First-principles data

compound; space group; theory; atomic volume [A^3/atom]
CsScTe2; R-3m; GGA-PBEsol; 34